- gaseous SnEt3Cl, name: chlorotriethyltin: binary-encounter-Bethe (BEB) theory on Hartree-Fock orbitals with an ωB97M-V threshold (remark: not checked against measurements) maximum total electron-impact ionization cross section 23.7 Å², E(σ$_{max}$) for electron-impact ionization 70 eV
- gas-phase reaction BMe2(tBu) → BMe2 + tBu: a collision-limit estimate on PBE0-D3(BJ) (remark: not checked against measurements) common logarithm of an upper bound on the high-pressure-limit rate constant in s⁻¹ at 200 °C -20.2, common logarithm of an upper bound on the high-pressure-limit rate constant in s⁻¹ at 300 °C -13.1, common logarithm of an upper bound on the high-pressure-limit rate constant in s⁻¹ at 400 °C -8.2
- a 2-atom Ru cluster on Pt(111), lowest heaped or upright form: r²SCAN+rVV10 shortest Ru-Ru bond length in the cluster 2.12 Å, shortest bond length to surface Pt 2.44 Å, overall charge state of the cluster from Bader charge analysis 0.54 e, net Hirshfeld spin moment of the cluster 2.8 Bohr magnetons, adhesion energy from a single-point free-cluster reference at the supported geometry (positive if bound) 4.58 eV
- 2H-WS2 (P63/mmc) with N on 2.08% of the S sites (7.7×10²⁰ cm⁻³), bulk layered crystal, periodic array of neutral dopants, at the undoped r2SCAN+rVV10 lattice, no spin-orbit coupling: r²SCAN on r²SCAN+rVV10 geometries (remark: not checked against measurements; the mass is rough, as the band is strongly mixed) ratio of doped to pristine band group velocity at the Fermi level, with supercell folding corrected for 0.88
- free-standing (001) slab of nonpolar orthorhombic (Pbcn) Hf$_{0.5}$Zr$_{0.5}$O$_{2}$ with 2 cation layers, pristine surface, alternating planes of hafnium and zirconium, indexed using lattice parameters 5.0, 5.7 and 5.2 Å: one-shot HSE06 on r²SCAN+rVV10 orbitals and geometries (remark: not checked against measurements; the film left that phase as it relaxed, and what it became depends on the search; the k-mesh can miss a band edge) ionisation potential averaged over the two faces 7.86 eV, electron affinity referenced to the mean vacuum level of the two surfaces 1.96 eV, calculated E$_{gap}$ (counting any surface states) 5.89 eV
- slab model of the orthorhombic Pca21 ZrO$_{2}$ (001) surface (free-standing, 12 cation layers), polar along c, 1×2 lateral cell, O²⁻ excess on the positive face and equal deficit on the negative face, each 1 per 53 Å²: PBEsol on r²SCAN+rVV10 geometries (remark: not checked against measurements; rough, as the bare film leaves this phase) reaction energy per pair of charges placed on the surfaces, relative to the clean slab (negative if favourable) 1.968 eV
- Si0.5Ge0.5(100)-(2×1), with one Cl on each dimer atom, etch step (*Si)GeCl3 → *SiCl + GeCl2(g) (GeCl2 leaving; once the site has reacted with 2 HCl), at the Ge that starts bonded to Cl at 2.15, Cl at 2.16, Cl at 2.16 and Si at 2.45 Å, whose 2.16 Å bond breaks, whose 2.45 Å bond breaks, 1.22 nm² cell: r²SCAN+rVV10 (remark: includes the strain of a crowded layer; its k-points omit Γ, so the gap may be too wide; one random arrangement of the alloy) position of the slab's highest filled level prior to reaction, with the vacuum level set to zero -6.36 eV, pre-reaction lowest unoccupied energy level of the slab with respect to vacuum -4.73 eV
- amorphous phase of In-Ga-Zn-O with 3:1:1 cation stoichiometry, O atom (bonded to 2 In, 1 Ga and 1 Zn; to 2 In and 2 Zn without the defect; 2.77 Å from the defect) at interstitial H (charge -1; as a hydroxyl; nearest metals In at 2.7 Å, In at 2.8 Å, In at 2.9 Å, In at 3.0 Å and Zn at 3.1 Å): DFT (r2SCAN) (remark: not checked against measurements; a learned potential made the glass; metals trap two of the electrons, and in HSE06 such forms are almost never as stable as charge +1; includes a lasting rearrangement of the glass; without the cell's charged background, about 0.2 eV higher per unit of positive charge; with the core hole its sign may differ) O 1s binding energy shift in the initial-state approximation, relative to the O mean in the pristine film -0.17 eV, initial-state oxygen 1s core-electron binding energy minus that of the same atom without the defect -0.07 eV
- an adlayer of atomic I on Sc/Si-terminated ScSi(010) (axes c < a < b), 1.16 nm² cell: RPBE//rev-vdW-DF2 (remark: not checked against measurements; the program warned about an electronic state) integral formation energy per adsorbate at 0.9 nm⁻², referred to gaseous I2 -2.44 eV, integral formation energy per adsorbate at 1.7 nm⁻², referred to gaseous I2 -2.39 eV, integral formation energy per adsorbate at 2.6 nm⁻², referred to gaseous I2 -2.28 eV, integral formation energy per adsorbate at 3.4 nm⁻², referred to gaseous I2 -2.27 eV, integral formation energy per adsorbate at 4.3 nm⁻², referred to gaseous I2 -2.12 eV, integral formation energy per adsorbate at 5.2 nm⁻², referred to gaseous I2 -2.00 eV
- N on O's site in amorphous InGaZnO4, at an O site originally bonded to Ga at 1.83 Å, Ga at 1.85 Å, Zn at 1.96 Å: hybrid DFT (HSE06) (remark: a learned potential made the glass; not checked against measurements, and a related check on crystals missed; one site in one model) transition level ε(+1/-1) measured from the VBM 1.61 eV
- Fe + Mo system (two neutral atoms in free space), most stable electronic state found, E = 0 for the dissociated atoms: scalar-relativistic r²SCAN (remark: not checked against measurements) interatomic potential at 2 Å -0.914 eV
- a Si vacancy near the interface of Si4O5N2 on Si(001), 5.0 Å into the Si from interface 2, at a site bonded to 4 Si, Fermi level at the VBM of Si, against Si: DFT (r2SCAN) (remark: one site in one model; the defect moves or rebonds away from this site; not checked against measurements) ΔE$_{f}$, charge state -1 2.97 eV
- a-InGaO (In:Ga = 3:1), O atom (bonded to 2 In and 2 Ga; 3.83 Å from the defect) at an O vacancy (charge 0; the missing O was bonded to 1 In and 2 Ga; nearest metals Ga at 2.0 Å, In at 2.0 Å, Ga at 2.7 Å, Ga at 3.2 Å and In at 3.5 Å): DFT (r2SCAN) (remark: not checked against measurements; a learned potential made the glass; with the core hole its sign may differ) O 1s binding energy shift in the initial-state approximation, relative to the O mean in the pristine film 0.56 eV, initial-state oxygen 1s core-electron binding energy minus that of the same atom without the defect -0.10 eV
- gaseous SiMe2(OMe), name: methoxodimethylsilicon: ωB97M-V//ωB97X-D3(BJ) root-mean-square radius of the excess electron's orbital at the optimized anion geometry 1.9 Å
- Co$_{2}$P in Pnma: optB88-vdW//rev-vdW-DF2 (remark: not checked against measurements; a lower electronic state may exist) free energy of formation from the elements (solid Co + black phosphorus) at 200 °C, harmonic approximation -0.456 eV per atom, free energy of formation from the elements (solid Co + black phosphorus) at 300 °C, harmonic approximation -0.455 eV per atom, free energy of formation from the elements (solid Co + black phosphorus) at 400 °C, harmonic approximation -0.453 eV per atom
- gaseous HNMe2⁺, doublet, cation of: dimethylamine: ωB97X-D3(BJ) shortest C–H bond distance 1.089 Å, longest C–H bond length 1.103 Å, length of the C–N bond 1.433 Å, length of the N–H bond 1.019 Å
- gas-phase reaction Li(iPr-fmd) → Li + iPr-fmd, iPr-fmd: N,N'-diisopropylformamidinato: a collision-limit estimate on CCSD(T)//PBE0-D3(BJ) (remark: not checked against measurements) common logarithm of an upper bound on the high-pressure-limit rate constant in s⁻¹ at 200 °C -25.2, common logarithm of an upper bound on the high-pressure-limit rate constant in s⁻¹ at 300 °C -17.7, common logarithm of an upper bound on the high-pressure-limit rate constant in s⁻¹ at 400 °C -12.5
- NH$_{2}$/NH-terminated β-Si$_{3}$N$_{4}$(0001) (6.0 NH$_{2}$/nm², 6.0 NH/nm²), etch step (*N)2(*NH)Zr(NH2) + HF(g) → (*N)2(*NH)ZrF + NH3(g) (HF replacing NH2; Zr in place of the reacting Si atom; the site also has a dative bond to *NH), periodic slab with a lateral area of 1.50 nm²: RPBE//r²SCAN+rVV10 (remark: r2SCAN+rVV10 missed its lab check on barriers; a barrierless path may exist; a higher saddle may lie on the way; the saddle covers only a later part of the step; the saddle covers only part of the step; the saddle may be that of another motion) energy barrier for the back reaction from the adsorbed product complex 0.27 eV
- the gas-phase dissociative ionization e⁻ + BHBr → BBr⁺ + H + 2 e⁻: ωB97M-V//ωB97X-D3(BJ) (remark: not checked against measurements) thermochemical onset at 0 K 12.38 eV
- dissociative attachment process e + SnBr$_{3}$I → Br⁻ + SnBr$_{2}$I in the gas phase: CCSD(T)//ωB97X-D3(BJ) (remark: not checked against measurements) thermochemical onset at 0 K -0.33 eV
- freestanding rutile-type SnO$_{2}$ (P42/mnm) nanosheet with (110) faces and a thickness of 4 cation layers, double-sided adsorption, 1 NH$_{3}$ per side per (2×1) cell of 43 Å²: LDA on r²SCAN+rVV10 geometries (remark: not checked against measurements; sensitive to the arrangement of H) absolute electrostatic potential energy difference between the vacuum regions on either side of the slab 0.00 eV
- the gas-phase dissociative ionization e⁻ + BH2Et → BHEt⁺ + H + 2 e⁻: r²SCAN-D4//ωB97X-D3(BJ) (remark: not checked against measurements) thermochemical onset at 0 K 11.21 eV
- the gas-phase dissociative ionization e⁻ + SiF3(OEt) → SiF3⁺ + OEt + 2 e⁻: CCSD(T)//ωB97X-D3(BJ) (remark: not checked against measurements; a structure keeps a stray imaginary mode) thermochemical onset at 0 K 14.57 eV
- gaseous LaH(OMe)2⁻, doublet, anion of: hydridodimethoxolanthanum: ωB97X-D3(BJ) La Hirshfeld charge 0.18 e, Hirshfeld partial charge on the terminal hydrogen bound to the central lanthanum -0.33 e, Hirshfeld charge summed over the atoms of a single methoxo ligand -0.43 e, Hirshfeld atomic spin population of lanthanum 0.95, Hirshfeld spin on the terminal H bound directly to the central La 0.01, integrated Hirshfeld spin density on each methoxo ligand 0.02
- the 180° domain wall on (10-10) in wurtzite Al0.917La0.083N, the zigzag inversion boundary IDB*, one random arrangement of 216 sites: HSE06 on r²SCAN+rVV10 geometries (remark: not checked against measurements) E$_{DW}$ 156 mJ/m², mean energy barrier for one-step propagation of a planar domain wall 558 mJ/m²
- a-SiO$_{2}$ slab with 4.1 surface OH per nm², reaction FC6H4NH2 → C6H5FN* + H* (by N-H scission, opening one of the surface's Si-O bonds), lateral cell area 1.45 nm², under 10 Pa of gas: transition-state theory on ωB97M-V//r²SCAN+rVV10 (remark: r2SCAN+rVV10 missed its lab check on sticking probabilities; one patch of a glass that a learned potential made; the product can fall back, so it assumes a further step that takes 1 s; the slab has a lower form; with estimated vibrations) log10 of the net rate per site in s⁻¹ at 150 °C, ignoring competing reactions -9.3, log10 of the net rate per site in s⁻¹ at 250 °C, ignoring competing reactions -9.4, log10 of the net rate per site in s⁻¹ at 350 °C, ignoring competing reactions -10.3, log10 of the net rate per site in s⁻¹ at 450 °C, ignoring competing reactions -10.8
- Ba + Hf system (two neutral atoms in free space), lowest electronic state located, positive if the negative end points away from Hf: scalar-relativistic r²SCAN electric dipole moment at an internuclear distance of 2.6 Å -5.96 D
- the reaction AlH(CH3)2I* + TaI4* → Al(CH3)2I* + TaHI4* on Al-terminated Al3Ta(110): rev-vdW-DF2 (remark: this method missed its lab check; close to its periodic image, so may depend on the cell's size; only an estimate, as no saddle converged; further bonds break past the saddle) activation barrier with respect to the separately adsorbed reactants 1.25 eV
- MoSi$_{2}$ in I4/mmm, freestanding (110) thin film (t = 1.13 nm), 5-monolayer film, J ∥ [1-10], 300 K: PBEsol + non-self-consistent spin-orbit coupling on rescaled r²SCAN geometries (remark: not checked against measurements) conductance per unit width in the ballistic limit (Fermi energy shifted by -0.2 eV) 4.46 G₀/nm, conductance per unit width in the ballistic limit (Fermi energy shifted by -0.1 eV) 4.84 G₀/nm, conductance per unit width in the ballistic limit (Fermi energy shifted by +0.1 eV) 7.40 G₀/nm, conductance per unit width in the ballistic limit (Fermi energy shifted by +0.2 eV) 8.52 G₀/nm
- gas-phase EI fragmentation TaOI$_{2}$ + e⁻ → [TaI$_{2}$]⁺ + O + 2e⁻: r²SCAN-D4//ωB97X-D3(BJ) (remark: not checked against measurements) thermochemical onset at 0 K 15.56 eV
- the reaction CH3CH2CH2CH* → CH3CH2CH2C* + H* on Ru(10-15): optB88-vdW//rev-vdW-DF2 (remark: not checked against measurements) reaction energy at infinite separation of the adsorbed species -0.61 eV
- Si(111):Cl with one Cl on every top-layer Si atom, plus 1.7 adsorbed Cl per nm², reaction Cl(g) → Cl(surface), lateral cell area of 1.15 nm²: r²SCAN+rVV10 (remark: this method missed its lab check on metals; a rebuilt layer, which a real surface needn't reach) coverage-averaged reaction energy, 0 → this coverage -1.75 eV